First-principles data

compound; space group; case; theory; remark; result
B2 NiMn; -; (110) face, slab thickness = 10.1 Å; revPBE; -; "density of states within about 0.2 eV of the Fermi level 0.603 states/eV per atom; spin polarisation near the Fermi level -31.51 %; largest spin moment on one atom 3.773 μB"
WSi2; -; (0001) film, about 9 Å thick, with Cu for the outermost Si; RPBE; -; density of states within about 0.2 eV of the Fermi level 0.719 states/eV per atom
NiSi; Pmmn, orthorhombic; -; vdW-DF-cx; -; "density of states within about 0.2 eV of the Fermi level 0.273 states/eV per atom; mean Fermi velocity 5.872 10⁵ m/s"
TaWN2; Cm; (010) surface, 4.5 Å film; DFT (PBEsol); -; density of states within about 0.2 eV of the Fermi level 0.307 states/eV per atom
WSi3C4; P3m1, trigonal; (11-20) face, slab thickness = 7.8 Å; r2SCAN+SOC; -; density of states within about 0.2 eV of the Fermi level 0.220 states/eV per atom
WMo2Ge4Si2; C2/m, monoclinic; (001) face, slab thickness = 6.2 Å; DFT (PBEsol); -; density of states within about 0.2 eV of the Fermi level 0.677 states/eV per atom
HgIn2; I4/mmm, tetragonal; -; DFT (PBE); -; "density of states within about 0.2 eV of the Fermi level 0.409 states/eV per atom; mean Fermi velocity 13.09 10⁵ m/s"
CuAl; -; thin film exposing the (110) face, slab thickness of about 10 Å; DFT (PBEsol); -; density of states within about 0.2 eV of the Fermi level 0.328 states/eV per atom
antifluorite Mg2Pb; -; (110) face, slab thickness = 19.6 Å; DFT (PBE); doubtful; density of states within about 0.2 eV of the Fermi level 0.077 states/eV per atom
SrGa2H2; P-3m1, trigonal; (11-20) face, slab thickness = 8.9 Å; PBE+rVV10L; doubtful; density of states within about 0.2 eV of the Fermi level 0.206 states/eV per atom
HfTi2N3; I4/mmm, tetragonal; (110) face, slab thickness = 4.3 Å; AM05; -; density of states within about 0.2 eV of the Fermi level 0.390 states/eV per atom
HfTeS2; P2_1/m, monoclinic; atomically thin sheet, 1-layer slab; optB88-vdW; doubtful; density of states within about 0.2 eV of the Fermi level 0.116 states/eV per atom
rock-salt ZrN; Fm-3m; (110) surface, 9.7 Å film; DFT-LDA; -; density of states within about 0.2 eV of the Fermi level 0.326 states/eV per atom
GeSe2; P-3m1, trigonal; -; DFT-LDA; -; "density of states within about 0.2 eV of the Fermi level 0.341 states/eV per atom; mean Fermi velocity 3.391 10⁵ m/s"
Ti2VC3; Immm, orthorhombic; (001) face, slab thickness = 9.0 Å; DFT (PBEsol); -; density of states within about 0.2 eV of the Fermi level 0.448 states/eV per atom
IrCuAl4; I422, tetragonal; (100) face, slab thickness = 6.0 Å; DFT (PBE); doubtful; density of states within about 0.2 eV of the Fermi level 0.348 states/eV per atom
L10 FeNi; -; (110) face, slab thickness = 8.7 Å; r2SCAN+rVV10; -; "density of states within about 0.2 eV of the Fermi level 0.725 states/eV per atom; spin polarisation near the Fermi level -60.91 %; largest spin moment on one atom 3.159 μB"
TiMoC2; R-3m, rhombohedral; -; DFT (r2SCAN); -; "density of states within about 0.2 eV of the Fermi level 0.318 states/eV per atom; mean Fermi velocity 5.415 10⁵ m/s"
NbWSi4; C2/m; -; DFT (PBE); -; density of states within about 0.2 eV of the Fermi level 0.264 states/eV per atom
Co3Ni2; C2/m, monoclinic; (001) face, slab thickness = 7.7 Å; DFT (PBEsol); -; "density of states within about 0.2 eV of the Fermi level 1.299 states/eV per atom; spin polarisation near the Fermi level -72.95 %; largest spin moment on one atom 1.844 μB"
Pt2Rh; P-3m1, trigonal; -; DFT (PBEsol); -; "density of states within about 0.2 eV of the Fermi level 1.908 states/eV per atom; mean Fermi velocity 3.530 10⁵ m/s"
Ti2CN; P4/mmm, tetragonal; (110) face, slab thickness = 8.6 Å; DFT (r2SCAN); -; density of states within about 0.2 eV of the Fermi level 0.251 states/eV per atom
LaFeSi; P4/nmm, tetragonal; (101) face, slab thickness = 10.5 Å; DFT (PBEsol); doubtful; density of states within about 0.2 eV of the Fermi level 0.958 states/eV per atom
B2 MgAg; Pm-3m, cubic; (110) face, slab thickness = 7.0 Å; DFT (PBE); -; density of states within about 0.2 eV of the Fermi level 0.455 states/eV per atom
CoNiAl2; P4/mmm; (110) surface, 4.1 Å film; DFT (PBEsol); -; "density of states within about 0.2 eV of the Fermi level 0.818 states/eV per atom; largest spin moment on one atom 0.001 μB"
ordered FeSe0.5Te0.5; P4mm, tetragonal; atomically thin sheet, number of layers: 2; rev-vdW-DF2; -; "density of states within about 0.2 eV of the Fermi level 0.693 states/eV per atom; spin polarisation near the Fermi level -1.44 %; largest spin moment on one atom 1.760 μB"
IrCS4; P2_1/c, monoclinic; (010) face, slab thickness = 8.5 Å; DFT (PBEsol); -; density of states within about 0.2 eV of the Fermi level 0.324 states/eV per atom
NbMo; Cmmm, orthorhombic; (010) face, slab thickness = 13.8 Å; WC; -; density of states within about 0.2 eV of the Fermi level 0.802 states/eV per atom
Au2AgSn; Cmcm, orthorhombic; (001) face, slab thickness = 7.4 Å; DFT (r2SCAN); doubtful; density of states within about 0.2 eV of the Fermi level 0.391 states/eV per atom
Ag2CuSn; P21/m; -; r2SCAN+SOC; -; density of states within about 0.2 eV of the Fermi level 0.238 states/eV per atom
ordered RuGa0.5Al0.5; P4/mmm, tetragonal; -; DFT (PBE); -; "density of states within about 0.2 eV of the Fermi level 0.850 states/eV per atom; mean Fermi velocity 4.502 10⁵ m/s"
epsilon-Au3In; -; -; DFT-LDA; -; density of states within about 0.2 eV of the Fermi level 0.308 states/eV per atom